First-principles data

formula & system & theory & remark & E$_{diss}$ at 0 K [eV] \\
\hline
gas-phase dissociation ZnMe(SH)⁺ → Zn(SH) + CH3⁺ & - & ωB97M-V//ωB97X-D3(BJ) & not checked against measurements & 3.56 \\
gas-phase bond cleavage in PtCl3⁻ yielding PtCl2 + Cl⁻ & - & ωB97M-V//ωB97X-D3(BJ) & not checked against measurements & 2.52 \\
F⁻ formation from gas-phase BF$_{2}$Br⁻ by neutral loss of BFBr & - & ωB97M-V//ωB97X-D3(BJ) & not checked against measurements; the ion is at best metastable & 3.86 \\
the gas-phase dissociation SiH3(OCH2CF3)⁻ → SiH2(OCH2CF3)⁻ + H & - & ωB97M-V//ωB97X-D3(BJ) & not checked against measurements; the ion is at best metastable & 1.39 \\
gas-phase dissociation Ru(CO)(CNMe)⁻ → Ru(CO)⁻ + CNMe & CNMe: methyl isocyanide & ωB97M-V//ωB97X-D3(BJ) & not checked against measurements & 1.36 \\
gas-phase dissociation Ti(vinyl)Cl3⁺ (rearranged) → TiCl3⁺ + C2H3 & - & ωB97M-V//ωB97X-D3(BJ) & not checked against measurements; unsure, as CCSD(T) disagrees & 2.80 \\
the gas-phase dissociation AsO(OH)2⁺ → As(OH)2 + O⁺ & - & ωB97M-V//ωB97X-D3(BJ) & not checked against measurements & 8.23 \\
the gas-phase dissociation HCS⁺ → CS⁺ + H & - & ωB97M-V//ωB97X-D3(BJ) & not checked against measurements & 6.03 \\
gas-phase dissociation AlCpCl⁺ → AlCl⁺ + Cp & - & ωB97M-V//ωB97X-D3(BJ) & not checked against measurements & 4.96 \\
dissociation of gaseous IrF$_{3}$(OH)⁻ into IrF$_{3}$⁻ and OH & - & ωB97M-V//ωB97X-D3(BJ) & not checked against measurements; a ground state's spin is unsure & 4.10 \\
gas-phase dissociation BH(NMe2)⁻ → B(NMe2) + H⁻ & - & ωB97M-V//ωB97X-D3(BJ) & not checked against measurements; the ion is at best metastable & 2.06 \\
gas-phase dissociation ZrMeCl⁻ → ZrMe + Cl⁻ & - & ωB97M-V//ωB97X-D3(BJ) & not checked against measurements; a ground state's spin is unsure & 2.68 \\
the gas-phase dissociation TaOBr2⁺ → TaBr2 + O⁺ & - & ωB97M-V//ωB97X-D3(BJ) & not checked against measurements; a ground state's spin is unsure & 13.28 \\
gas-phase dissociation Mg(NH2)(NEt2)⁻ → Mg(NH2) + NEt2⁻ & - & ωB97M-V//ωB97X-D3(BJ) & not checked against measurements & 2.47 \\
unimolecular decomposition of the isolated BH(OH$_{2}$) cation to BH + H$_{2}$O⁺ & - & ωB97M-V//ωB97X-D3(BJ) & not checked against measurements & 6.12 \\
unimolecular decomposition of the isolated FeO(OH)$_{2}$ cation to FeO(OH) + OH⁺ & - & ωB97M-V//ωB97X-D3(BJ) & not checked against measurements; the double hybrid and the other functionals disagree; a ground state's spin is unsure; spin-contaminated & 5.58 \\
gas-phase dissociation SiCl2(NEtMe)⁺ → SiCl(NEtMe)⁺ + Cl & - & ωB97M-V//ωB97X-D3(BJ) & not checked against measurements & 4.57 \\
gas-phase dissociation AlMe(OH)2⁺ → AlMe(OH) + OH⁺ & - & ωB97M-V//ωB97X-D3(BJ) & not checked against measurements & 8.81 \\
gas-phase dissociation Hhfac⁺ → hfac + H⁺ & parent molecule: hexafluoroacetylacetone (enol), hfac: the neutral radical of the hexafluoroacetylacetonato ligand & ωB97M-V//ωB97X-D3(BJ) & not checked against measurements & 7.45 \\
gas-phase dissociation ZnH(tBu)⁻ → ZnH + tBu⁻ & - & ωB97M-V//ωB97X-D3(BJ) & not checked against measurements; the ion is at best metastable & 2.33 \\
gas-phase dissociation Al(vinyl)3⁺ → Al(vinyl)2 + C2H3⁺ & - & ωB97M-V//ωB97X-D3(BJ) & not checked against measurements & 3.59 \\
the gas-phase dissociation NbCl5(PH3)⁻ → NbCl4(PH3) + Cl⁻ & - & ωB97M-V//ωB97X-D3(BJ) & not checked against measurements & 2.40 \\
gas-phase dissociation AlMe2(NH3)⁺ → AlMe(NH3) + CH3⁺ & - & ωB97M-V//ωB97X-D3(BJ) & not checked against measurements & 7.18 \\
gas-phase dissociation SnCl3(acac)⁻ → SnCl3⁻ + acac & acac: acetylacetonato & ωB97M-V//ωB97X-D3(BJ) & not checked against measurements & 1.00 \\